Computed values

- Ba(SCN)2 (C2/c): r2SCAN+rVV10 energy of formation -0.60 eV/atom
- ReFe15P64 (C2): r2SCAN shear modulus 127 GPa, Young's modulus 295 GPa
- MgCdZn2Te4 (I-4): r2SCAN+rVV10 shear modulus 18 GPa, Young's modulus 48 GPa
- Al2SnO5 (Cmcm): HSE06 calculated least direct gap 5.26 eV, calculated band gap with spin-orbit coupling 5.13 eV
- HgO2(20-3) (C2/m): r2SCAN surface energy 0.28 J/m2
- Rb2WF6 (I4/mmm): r2SCAN+U (remark: the magnetic order is undecided) net moment 0.22 μB/atom
- Na2Y2B2TeO10 (P21/c): r2SCAN+rVV10 density 4.36 g/cm³, energy above competing phases -16 meV/atom, cohesive energy 5.90 eV/atom; vs measured: density = 4.339 g/cm³ (calculated from X-ray cell, X-ray diffraction)
- gray As (R-3m): r2SCAN+D4 net moment 0.00 μB/atom
- CaNi4Ga2 (I4/mcm): r2SCAN net moment 0.00 μB/atom
- GdNi3(01-12) (R-3m): r2SCAN surface energy 1.77 J/m2
- CaAu2Si (Cmcm): r2SCAN energy of formation -0.59 eV/atom
- AgSbSe2 (R-3m): r2SCAN volume 23.9 Å³/atom
- Sc3TiN4 (Cmmm): r2SCAN+rVV10 calculated band gap 0.00 eV
- LiCoN (Pmma): r2SCAN energy of formation -0.18 eV/atom
- HfVW(121) (Imma): r2SCAN surface energy 2.68 J/m2
- Ba3BP3O12 (Ibca): r2SCAN energy of formation -2.97 eV/atom
- CdSnSb2 (I-42d), cobalt interstitial defect: the study of a defect (r2SCAN+rVV10, against HSE06's band edges) defect's formation energy in mid-gap, under the growth that favours it 2.15 eV, interstitial's formation energy in mid-gap, from its element 1.69 eV
- ZnBe2S3 (Cc): r2SCAN+rVV10 shear modulus 55 GPa, Young's modulus 139 GPa
- Ba2La2Se5 (Cmce): r2SCAN volume 30.7 Å³/atom
- rock-salt YSe (Fm-3m): r2SCAN+rVV10 density 5.90 g/cm³, energy above competing phases -37 meV/atom, cohesive energy 5.56 eV/atom, states at Fermi level 0.49 per eV per atom
- Ti5Rh6Ge (P2/m): r2SCAN bulk modulus 208 GPa
- Ge3As2P (C2/m): derived from HSE06, and from the study of doping limits (r2SCAN+rVV10, against HSE06's band edges) span between the two doping limits 1.22 eV
- Al2V2O7 (C2/c): r2SCAN+U density 3.54 g/cm³, energy above competing phases 84 meV/atom
- Ta3Al2N (P4132): r2SCAN bulk modulus 227 GPa